Computed values

With SevenNet-0 (machine-learned potential), we obtain for trigonal CsLiPtF6 (#149) an average volume per atom of 18.4 Å3/atom.
With r²SCAN, we obtain for triclinic CdSbP (#1) an average volume per atom of 26.8 Å3/atom.
Calculations on orthorhombic ZrTiSi (#69) with PET-OMat-S (machine-learned potential) yield an average volume per atom of 17.5 Å3/atom.
Calculations on SnPtO4 (P2/m) with r2SCAN-L yield an average volume per atom of 11.7 Å3/atom.
With r2SCAN+rVV10, we obtain for trigonal Cr6N (#162) an average volume per atom of 10.6 Å3/atom.
Calculations on hexagonal BaLaZn4 (#191) with BLYP yield an average volume per atom of 26.6 Å3/atom.
Calculations on trigonal Th2N2Se (#164) with LAK yield an average volume per atom of 21.0 Å3/atom.
Calculations on orthorhombic CsRbLi2I4 (#44) (+2% biaxial strain parallel to (100)) with PBEsol yield an average volume per atom of 40.7 Å3/atom.